With PBEsol, we obtain for a neutral calcium vacancy (V_{Ca}) (site 2 of 3) in Ca5In (P4/mmm) (supercell size: 24 atoms) a density of states N(E) averaged over approximately E_F ± 0.4 eV of 1.017 states/eV per atom.
With SG4, we obtain for In4NP2As (Pmm2) a density of states N(E) averaged over approximately E_F ± 0.4 eV of 0.046 states/eV per atom.
Calculations on a neutral Te-on-Zr antisite (next to 12 Zr) in Zr7Te (Fm-3m) (32-atom cell) with PBEsol yield a density of states N(E) averaged over approximately E_F ± 0.4 eV of 1.108 states/eV per atom.
With HISS, we obtain for a neutral aluminum antisite on the ytterbium site (Al_{Yb}) (20-fold site) in YbCuAl2 (C2/m) (supercell size: 36 atoms) a density of states N(E) averaged over approximately E_F ± 0.4 eV of 0.315 states/eV per atom.
With mBEEF, we obtain for a barium atom occupying a lanthanum lattice site (Ba_{La}) in Mg9LaY2 (R-3m) (1 of 4 replaced) a density of states N(E) averaged over approximately E_F ± 0.4 eV of 0.793 states/eV per atom.
Calculations on a neutral tin antisite on the selenium site (Sn_{Se}) (site 1 of 8) in Sn2Pt3S2Se8 (P3m1) (supercell size: 45 atoms) with r2SCAN+D3(BJ) yield a density of states N(E) averaged over approximately E_F ± 0.4 eV of 0.182 states/eV per atom.
Calculations on a vanadium atom occupying a chromium lattice site in Cr4Ga (I4/m) (dopant: V, 5%) with r²SCAN (remark: doubtful: the average over energy may be far from the value at the Fermi level itself, and can even change the other way) yield a density of states N(E) averaged over approximately E_F ± 0.4 eV of 0.654 states/eV per atom.
Calculations on a neutral yttrium vacancy (V_{Y}) in MgY2AlN (P4/mmm) (supercell size: 30 atoms) with r²SCAN yield a density of states N(E) averaged over approximately E_F ± 0.4 eV of 0.389 states/eV per atom.
Calculations on ScHfAl4 (F-43m) with AM05 yield a density of states N(E) averaged over approximately E_F ± 0.4 eV of 0.408 states/eV per atom.
Calculations on a neutral aluminum antisite on the europium site (Al_{Eu}) in EuAl2Ge2 (P-3m1) (supercell size: 30 atoms) with r²SCAN yield a density of states N(E) averaged over approximately E_F ± 0.4 eV of 1.085 states/eV per atom, a spin polarization near the Fermi level of 87.56 %, a net spin magnetisation per cell of 34.57 Bohr magnetons and a highest spin moment of any atom of 6.495 Bohr magnetons.
With PBEsol, we obtain for a neutral oxygen self-interstitial (O_{i}) in Sr4RuFe3O12 (P4/mmm) (supercell size: 40 atoms) (remark: doubtful: the cells may be in different spin or electronic states, so their differences needn't come from the stated change) a density of states N(E) averaged over approximately E_F ± 0.4 eV of 0.331 states/eV per atom, a spin polarization near the Fermi level of -12.27 % and a net spin magnetisation per cell of 18.8 Bohr magnetons.
Calculations on Co5Ni3Si4 (Pm) with HSE06 yield a density of states N(E) averaged over approximately E_F ± 0.4 eV of 0.372 states/eV per atom.
With r²SCAN, we obtain for a neutral tungsten antisite on the titanium site (W_{Ti}) in Ti2WAl (P4/mmm) (supercell size: 32 atoms) a density of states N(E) averaged over approximately E_F ± 0.4 eV of 0.589 states/eV per atom.
Calculations on a cobalt atom occupying a nickel lattice site (Co_{Ni}) in RhNiSi2 (P4mm) (dopant: Co, 25%) with optPBE-vdW yield a density of states N(E) averaged over approximately E_F ± 0.4 eV of 0.543 states/eV per atom.
Calculations on an iridium atom occupying a silicon lattice site (Ir_{Si}) in tantalum disilicide (P3112) (1 of 18 replaced) with LDA yield a density of states N(E) averaged over approximately E_F ± 0.4 eV of 0.364 states/eV per atom.
With OFR2, we obtain for Ag7HgAl4 (P1) (small pair separation) a density of states N(E) averaged over approximately E_F ± 0.4 eV of 0.263 states/eV per atom.
Calculations on a neutral nickel antisite on the antimony site (Ni_{Sb}) in Sr3Ni4Sb4 (I-42m) (supercell size: 33 atoms) with PBEsol yield a density of states N(E) averaged over approximately E_F ± 0.4 eV of 0.805 states/eV per atom.
Calculations on a lithium atom occupying a gold lattice site (Li_{Au}) in Y3Au2Al7 (R-3m) (dopant: Li, 25%) with PBEsol yield a density of states N(E) averaged over approximately E_F ± 0.4 eV of 0.385 states/eV per atom.
Calculations on a silicon atom occupying an arsenic lattice site (Si_{As}) (site 4 of 4) in In6AlP3As4 (Cm) (1 of 12 replaced) with HSE06 yield a density of states N(E) averaged over approximately E_F ± 0.4 eV of 0.352 states/eV per atom.
Calculations on a bismuth atom occupying a tellurium lattice site (Bi_{Te}) (next to 3 Ag and 1 Te) in Ag2Te2S (P-1) (1 of 12 replaced) with PBEsol yield a density of states N(E) averaged over approximately E_F ± 0.4 eV of 0.378 states/eV per atom.
Calculations on a silver atom occupying a magnesium lattice site (Ag_{Mg}) in BaCaMg (I4mm) (1 of 9 replaced) with r²SCAN yield a density of states N(E) averaged over approximately E_F ± 0.4 eV of 1.015 states/eV per atom.
Calculations on Mg3Au2In (Pmc21) with optB86b-vdW yield a density of states N(E) averaged over approximately E_F ± 0.4 eV of 0.297 states/eV per atom.
Calculations on a neutral magnesium antisite on the tin site (Mg_{Sn}) in MgLaSn (P63/mmc) (supercell size: 36 atoms) with r²SCAN yield a density of states N(E) averaged over approximately E_F ± 0.4 eV of 0.525 states/eV per atom.
Calculations on a neutral indium vacancy (V_{In}) (14-fold site) in SrAg4In8 (C2/m) (supercell size: 26 atoms) with r²SCAN yield a density of states N(E) averaged over approximately E_F ± 0.4 eV of 0.330 states/eV per atom.